Computed values

crystal, space group, system, functional, remark, result
HfSe2Br2(001) surface, C2/m, -, the study of adsorption in HSE06 (starting from r²SCAN+rVV10's structures), -, HSE06 adsorption energy of H 1.06 eV
Hf2ZrO, Cc, (021) surface, the study of adsorption in HSE06 (starting from r²SCAN's structures), -, HSE06 adsorption energy of H -1.45 eV
Sc2NS, P63/mmc, (10-12) surface, the study of adsorption in HSE06 (starting from r²SCAN's structures), -, HSE06 adsorption energy of H -1.59 eV; HSE06 adsorption energy of Cl -3.93 eV; ΔΔE_ads(H − Cl) from HSE06 hybrid DFT 2.33 eV
RuIr2Si2(0001) surface, P-3m1, -, the study of adsorption in HSE06 (starting from r²SCAN's structures), -, HSE06 adsorption energy of H -0.483 eV
Ca4RuO6(11-20) surface, R-3c, -, the study of adsorption in HSE06 (starting from r²SCAN's structures), -, HSE06 adsorption energy of H -0.74 eV; NH3 adsorption energy (HSE06) -0.80 eV; atomic hydrogen adsorption energy minus NH3 adsorption energy with the HSE06 hybrid functional 0.06 eV
vulcanite copper(II) telluride(001) surface, -, -, the study of adsorption in HSE06 (starting from r²SCAN+rVV10's structures), -, HSE06 adsorption energy of H 0.73 eV; CH3 adsorption energy (HSE06) 1.77 eV; atomic hydrogen adsorption energy minus CH3 adsorption energy with the HSE06 hybrid functional -1.04 eV
Zr4InN2(130) surface, Cmcm, -, the study of adsorption in HSE06 (starting from r²SCAN's structures), -, HSE06 adsorption energy of H -1.41 eV; HSE06 adsorption energy of N -2.44 eV; ΔΔE_ads(H − N) from HSE06 hybrid DFT 1.04 eV
BaCu2Zn3(10-10) surface, P6/mmm, -, the study of adsorption in HSE06 (starting from r²SCAN+rVV10's structures), -, HSE06 adsorption energy of H -0.32 eV
Cr2UO6, P-31m, (10-11) surface, the study of adsorption in HSE06 (starting from r²SCAN's structures), -, HSE06 adsorption energy of H -1.07 eV; CH3 adsorption energy (HSE06) -0.66 eV; atomic hydrogen adsorption energy minus CH3 adsorption energy with the HSE06 hybrid functional -0.41 eV
Zr2CoCuGe2(0001) surface, P3m1, -, the study of adsorption in HSE06 (starting from r²SCAN's structures), -, HSE06 adsorption energy of H -1.07 eV; HSE06 adsorption energy of N -3.98 eV; ΔΔE_ads(H − N) from HSE06 hybrid DFT 2.92 eV
Cu2S, P43212, "(101) surface, slab: large", the study of adsorption in HSE06 (starting from r²SCAN's structures), at this coverage, HSE06 adsorption energy of H 0.12 eV
Cs2NbSeBr5(100) surface, I4mm, -, the study of adsorption in HSE06 (starting from r²SCAN+rVV10's structures), -, HSE06 adsorption energy of H 0.08 eV
SrSn2O3, Pcca, (010) surface, the study of adsorption in HSE06 (starting from r²SCAN+rVV10's structures), -, HSE06 adsorption energy of H 0.93 eV
Ti5SiSb2(100) surface, I4/mcm, -, the study of adsorption in HSE06 (starting from r²SCAN's structures), -, HSE06 adsorption energy of H -1.289 eV; CO adsorption energy (HSE06) -3.28 eV; atomic hydrogen adsorption energy minus CO adsorption energy with the HSE06 hybrid functional 1.99 eV
HgCdTeSe(11-20) surface, R3m, -, the study of adsorption in HSE06 (starting from r²SCAN+rVV10's structures), at this coverage, HSE06 adsorption energy of H 1.16 eV
TiV2(001) surface, I4/mmm, -, the study of adsorption in HSE06 (starting from r²SCAN's structures), on one of two sides that nearly tie, HSE06 adsorption energy of H -0.90 eV; atomic hydrogen adsorption energy minus OH adsorption energy with the HSE06 hybrid functional 0.92 eV
ScSbS3(001) surface, P21/m, -, the study of adsorption in HSE06 (starting from r²SCAN+rVV10's structures), -, HSE06 adsorption energy of H 1.02 eV
ilmenite-type zinc metagermanate(0001) surface, R-3, -, the study of adsorption in HSE06 (starting from r²SCAN's structures), at this coverage, HSE06 adsorption energy of H 1.33 eV
YZr4N4(310) surface, I4/m, -, the study of adsorption in HSE06 (starting from r²SCAN's structures), -, HSE06 adsorption energy of H -0.78 eV; HSE06 adsorption energy of Cl -2.76 eV; ΔΔE_ads(H − Cl) from HSE06 hybrid DFT 1.98 eV
Ti2Nb2C3(0001) surface, R-3m, -, the study of adsorption in HSE06 (starting from r²SCAN's structures), -, HSE06 adsorption energy of H -1.49 eV
In2AsP(112) surface, P-4m2, -, the study of adsorption in HSE06 (starting from r²SCAN+rVV10's structures), -, HSE06 adsorption energy of H 0.29 eV
chalcopyrite LiGaTe2, I-42d, (110) surface, the study of adsorption in HSE06 (starting from r²SCAN's structures), -, HSE06 adsorption energy of H 0.86 eV
Nb5N6, P63/mcm, (10-12) surface, the study of adsorption in HSE06 (starting from r²SCAN's structures), -, HSE06 adsorption energy of H -0.79 eV; HSE06 adsorption energy of S -1.85 eV; ΔΔE_ads(H − S) from HSE06 hybrid DFT 1.06 eV
TlNbOBr4(100) surface, C2, -, the study of adsorption in HSE06 (starting from r²SCAN+rVV10's structures), -, HSE06 adsorption energy of H 0.35 eV